First-principles data

According to r2SCAN with HSE06 band edges, Gd on Sc's site in Sc2(SeO3)3 in P63/m (in the growth that favours it most) has a formation energy with Fermi level at valence band top (charge 0) of 0.54 eV.
At the r2SCAN with HSE06 band edges level, Si on Sn's site in SrSnSi3O9 in P-6c2 (in the growth that favours it most) shows a formation energy with Fermi level at valence band top (charge +1) of -0.04 eV.
At the r2SCAN with HSE06 band edges level, N(O) in Ca2SnO4 in Pbam (4g (0.23, 0.05, 0), in the defect's most favourable growth limit) shows a formation energy with Fermi level at valence band top (charge +3) of -0.93 eV and a formation energy with Fermi level at valence band top (charge +2) of -0.06 eV.